Formula & Space group & Case & Theory & Remark & Result & measured \\
\hline
ReW$_{2}$ & - & film with its surfaces parallel to the (001) planes, approximately 13 Å thick, {110} in cubic notation & GGA-PBEsol & - & N(E$_{F}$) 0.901 states/eV per atom & - \\
(100) ordered Ga$_{0.6}$Al$_{0.4}$Sb surface & Imm2 & t$_{film}$ = 6.5 Å & GGA-PBEsol & - & E$_{vac}$ − E$_{CBM}$ 4.59 eV & - \\
Ga$_{3}$NaK & I4/mmm & - & PET-MAD-S 1.6 (machine-learned potential) & - & VRH shear modulus G 19.31 GPa; E$_{VRH}$ 47.89 GPa; C$_{11}$ 81.18 GPa; C$_{12}$ 11.30 GPa; C$_{13}$ 14.50 GPa; C$_{33}$ 43.18 GPa & - \\
NaAgBr$_{2}$ & R$\bar{3}$m & Se-on-Br substitution, sublattice concentration 1/14 & GGA-PBEsol & - & energy of substitution 1.93 eV & - \\
(001) B20 OsSi surface & - & t$_{film}$ = 4.8 Å & GGA-PBE & - & workfunction 4.97 eV & - \\
α-cristobalite SiO2 & P41212 & (100) surface, 10.1 Å film & r²SCAN & - & E$_{vac}$ − E$_{CBM}$ 3.99 eV & SiO2 (phase not stated): electron affinity = 0.9 eV \\
Sc2InAl2N5 & R-3m & neutral In vacancy, 40-atom cell & GGA-PBEsol & - & average nearest-neighbor outward relaxation at the defect site 0.086 angstrom; largest atomic shift in the host crystal 0.098 angstrom & - \\
(001) ordered In$_{0.5}$Ga$_{0.5}$Bi surface & P$\bar{4}$m2 & t$_{film}$ = 4.8 Å & vdW-DF-cx & doubtful & electronic DOS in a window of about ±0.2 eV centered on the Fermi energy 0.308 states/eV per atom & - \\